First-principles data

When a defect pair of Ga replacing Hf and Si replacing Hf (Ga_Hf–Si_Hf) in HZO (Pc, #7) (polar orthorhombic phase, Hf and Zr in alternate (001) planes, charge 0, spin 1/2, about C1 symmetry, nucleus: Zr with 7 O at 2.04 to 2.33 Å, 3.45 Å from the atom with the most spin) is calculated with PBEsol on HSE06 geometries (remark: a lower, rearranged state exists; the isotropic part is numerically unsure by about 3 MHz; the isotropic part lacks core polarization), the ⁹¹Zr isotropic hyperfine coupling constant is 4.73 MHz. When a Ga atom (bonded to 4 O; 3.94 Å from the defect) at interstitial H (charge -1; as a hydroxyl; nearest metals Ga at 2.4 Å, Ga at 2.5 Å, Ga at 2.7 Å, Ga at 2.9 Å and Ga at 3.2 Å) in glassy Ga2O3 is calculated with r2SCAN (remark: such values missed their lab check; a learned potential made the glass; metals trap two of the electrons; includes a lasting rearrangement of the glass), the nuclear quadrupole coupling constant C_Q of ⁷¹Ga is 27.3 MHz and the ηQ is 0.15.